First-principles data

Within HISS, F on O's site next to interstitial H in monoclinic HfO2 (P21/c) (on the O site with 3 Hf neighbours at a mean 2.08 Å, net spin 0 μB at charge 0 and 1 μB at charge -1) (remark: one charge is never the lowest (negative U); the host also self-traps holes; such values missed their lab check) is found to have a spectral width of the emission at T = 0 K (h⁺ capture, initial q = -1) of 0.56 eV.

Within DFT-HSE06, a Rh interstitial defect in sapphire (alumina) (N↑ − N↓ equivalent to 2 μB at q = +1 and 1 μB at q = 0) (remark: such values missed their lab check) is found to have a spectral width of the emission at T = 0 K (h⁺ capture, initial q = 0) of 0.65 eV.

Within HISS, Re on the Si site in β-silicon nitride (N↑ − N↓ equivalent to 2 μB at q = +1 and 1 μB at q = 0) (remark: such values missed their lab check) is found to have an emission FWHM at 0 K for electron capture in charge state +1 of 0.49 eV and a spectral width of the emission at T = 0 K (h⁺ capture, initial q = 0) of 0.49 eV.

Co on the Si site in 4H-silicon carbide (P6₃mc) (at the h site of Si, total magnetic moment 3 μ_B for q = 0 and 4 μ_B for q = -1, metastable configuration for q = 0) was studied in DFT-r2SCAN (remark: the spin is unsure; a lower electronic state was found; such values missed their lab check), where its emission FWHM at 0 K for electron capture in charge state 0 equals 0.36 eV and its spectral width of the emission at T = 0 K (h⁺ capture, initial q = -1) equals 0.30 eV.

Within HISS, a Rh substitutional in germanium (Ge) (N↑ − N↓ equivalent to 0 μB at q = +1 and 1 μB at q = 0) (remark: such values missed their lab check) is found to have a spectral width of the emission at T = 0 K (h⁺ capture, initial q = 0) of 0.09 eV.

Within HISS, Mo on Zr's site in monoclinic ZrO2 (P21/c) (net spin 0 μB at charge +2 and 1 μB at charge +1) (remark: the host also self-traps holes; such values missed their lab check) is found to have a spectral width of the emission at T = 0 K (h⁺ capture, initial q = +1) of 0.55 eV.

A Ti interstitial defect in gallium nitride (GaN) (N↑ − N↓ equivalent to 0 μB at q = +4 and 1 μB at q = +3) was studied in DFT-r2SCAN (remark: such values missed their lab check), where its emission FWHM at 0 K for electron capture in charge state +4 equals 0.43 eV.

Within DFT-HSE06, Tc on the Ga site in CuAu-I ordered InGaAs₂ (N↑ − N↓ equivalent to 1 μB at q = +1 and 0 μB at q = 0) (remark: such values missed their lab check) is found to have an emission FWHM at 0 K for electron capture in charge state +1 of 0.10 eV and a spectral width of the emission at T = 0 K (h⁺ capture, initial q = 0) of 0.09 eV.

S on O's site in bixbyite In2O3 (Ia-3) (net spin 1 μB at charge +1 and 0 μB at charge 0) was studied in DD-r2SCAN (remark: one charge is never the lowest (negative U); the host also self-traps holes; such values missed their lab check), where its spectral width of the emission at T = 0 K (h⁺ capture, initial q = 0) equals 0.37 eV.

Within HISS, Ge on the N site in aluminum nitride (AlN) (N↑ − N↓ equivalent to 3 μB at q = +2 and 2 μB at q = +1) (remark: such values missed their lab check) is found to have an emission FWHM at 0 K for electron capture in charge state +2 of 0.52 eV and a spectral width of the emission at T = 0 K (h⁺ capture, initial q = +1) of 0.50 eV.

A Ni substitutional in silicon (Si) (N↑ − N↓ equivalent to 1 μB at q = -1 and 2 μB at q = -2) was studied in DFT-r2SCAN (remark: the spin is unsure; one charge would lose its carrier to a band; such values missed their lab check), where its spectral width of the emission at T = 0 K (h⁺ capture, initial q = -2) equals 0.10 eV.

P on O's site in alpha-quartz SiO2 (P3221) (net spin 1 μB at charge +4 and 0 μB at charge +3, in a metastable form at charge +3) was studied in DFT-HSE06 (remark: it has rearranged away from the named sites; one charge is never the lowest (negative U); a lower electronic state was found; an unsure charge correction; such values missed their lab check), where its emission FWHM at 0 K for electron capture in charge state +4 equals 0.61 eV and its spectral width of the emission at T = 0 K (h⁺ capture, initial q = +3) equals 0.62 eV.

Within DFT-HSE06, a Cu substitutional in cubic carbon (C) (Fd-3m) (N↑ − N↓ equivalent to 2 μB at q = -1 and 1 μB at q = -2) (remark: such values missed their lab check) is found to have a spectral width of the emission at T = 0 K (h⁺ capture, initial q = -2) of 0.20 eV.

N on the O site in β-gallium oxide (3-fold Ga-coordinated O site, mean distance 1.91 Å, total magnetic moment 0 μB for q = +3 and 1 μB for q = +2, metastable configuration for q = +3) was studied in DD-r2SCAN (remark: one charge is never the lowest (negative U); a lower electronic state was found; such values missed their lab check), where its emission FWHM at 0 K for electron capture in charge state +3 equals 0.62 eV.

Within HISS, Zn on the Si site in sinoite (disilicon dinitride oxide) (N↑ − N↓ equivalent to 1 μB at q = -1 and 0 μB at q = -2) (remark: such values missed their lab check) is found to have an emission FWHM at 0 K for electron capture in charge state -1 of 0.68 eV and a spectral width of the emission at T = 0 K (h⁺ capture, initial q = -2) of 0.61 eV.

Cd on the Si site in zinc blende SiGe (ordered-alloy cell, N↑ − N↓ equivalent to 1 μB with defect charge -1 and 0 μB with defect charge -2) was studied in DD-r2SCAN (remark: such values missed their lab check), where its emission FWHM at 0 K for electron capture in charge state -1 equals 0.12 eV and its spectral width of the emission at T = 0 K (h⁺ capture, initial q = -2) equals 0.06 eV.